We ran r²SCAN+rVV10 on the etch step Br2(g) → Br (held as an anion, near the surface but with no covalent bond to it) + Br (on the site's own Ge and its neighbour Ge), with the surface's Ge-Ge parted (the first reaction of Br2 near the Ge-Ge back bond of (*Ge)(*GeH)2GeBr) on Ge(110), with one H on each top Ge atom (1.36 nm² cell) (remark: not checked against measurements) and found that its adsorption energy before reaction (negative if bound) is -0.39 eV and its reaction energy referenced to the separated reactants is 0.17 eV.
When the reaction N-H* + AlMe2Cl → N-AlMe2* + HCl (first ligand exchange) on β-Si$_3$N$_4$(0001) with NH$_2$ at 6.0 × 10¹⁴ cm⁻² and NH at 6.0 × 10¹⁴ cm⁻² (simulation box cross-sectional area: 1.50 nm2) is calculated with HSE06-D3(BJ)//r²SCAN+rVV10 with a ωB97M-V cluster correction (remark: not checked against measurements), the reactant adsorption energy (negative if bound) is -1.86 eV, the E(separated products) − E(separated reactants) is 0.19 eV, the ΔE (separated reactants → adsorbed products, before desorption) is -0.08 eV and the energy change on desorption of the product molecule (adsorbed → gas) is 0.27 eV.
We ran r²SCAN+rVV10 on the etch step (*O)2SiCl2 + HCl(g) → (*O)SiCl3 + *OH (HCl breaking the Si-O back bond; once the site has reacted with 1 HCl) on (101)-oriented α-cristobalite SiO$_2$ with 4.9 single surface silanol groups per square nanometer (simulation box with 1.63 nm² in-plane area) (remark: not checked against measurements) and found that its reactant adsorption energy (negative if bound) is -0.44 eV, its ΔE$_{rxn}$ from isolated reactants to product is 0.70 eV and its reaction energy from separated reactants to product at the most favorable site found is -0.01 eV.
When the etch step (*Si)(*SiH)2Si• + CF3I(g) → (*Si)(*SiH)2SiI + CF3(g) (the dangling bond taking I from CF3I) on Si(110) surface with each topmost Si atom bonded to one H atom (simulation box with 1.25 nm² in-plane area) is calculated with r²SCAN+rVV10 (remark: not checked against measurements), the reactant adsorption energy (negative if bound) is -0.27 eV, the E(separated products) − E(separated reactants) is -0.60 eV, the energy of the adsorbed products relative to the separated reactants is -0.76 eV and the energy required to desorb the volatile reaction product is 0.16 eV.